PX-phase TiPbO₃, at 5 GPa; r2SCAN meta-GGA; hole effective mass (harmonic mean over directions) 1.056 m_0
beta-cristobalite SiO₂ (I4̄2d, no. 122), +2.4% biaxial strain in the (100) plane; r2SCAN meta-GGA (remark: doubtful: two programs disagree under PBEsol); hole effective mass (harmonic mean over directions) 2.575 m_0
Na2PtC6N6 (P-31m), +1.5% biaxial strain in the (0001) plane; SCAN (remark: doubtful); hole effective mass (harmonic mean over directions) 3.861 m_0
Ga2AlAs3 (Cm); r2SCAN meta-GGA; hole effective mass (harmonic mean over directions) 0.163 m_0
rhombohedral AuCu₃S₂ (R32, no. 155), +4.5% uniaxial strain along [0001]; GGA-PBEsol; hole effective mass (harmonic mean over directions) 1.578 m_0; strain energy 5.964 meV per atom; uniaxial stress (tension positive) 2.069 GPa
orthorhombic Au₂PbSiSe₄ (I222, no. 23), on the lattice of BaAu2SiSe4; r2SCAN meta-GGA; hole effective mass (harmonic mean over directions) 0.572 m_0
triclinic C₂₂H₂₄Se₄ (P1̄, no. 2), on the lattice of C22H24S4; r²SCAN+D3(BJ); hole effective mass (harmonic mean over directions) 1.611 m_0
rhombohedral Ga₆InN₇ (R3m, no. 160); r2SCAN meta-GGA; hole effective mass (harmonic mean over directions) 0.583 m_0
monoclinic TiPbAs₂O₈ (C2/m, no. 12), +4.5% biaxial strain in the (010) plane; r2SCAN meta-GGA (remark: doubtful); hole effective mass (harmonic mean over directions) 2.203 m_0
rhombohedral PdNa₂Br₆ (R3̄, no. 148); r²SCAN-L; hole effective mass (harmonic mean over directions) 0.932 m_0
trigonal Al₂GaAs₃ (P3m1, no. 156); MGGAC; hole effective mass (harmonic mean over directions) 0.320 m_0
KCaPO4 (P21/c); GGA-PBEsol (remark: doubtful); hole effective mass (harmonic mean over directions) 6.174 m_0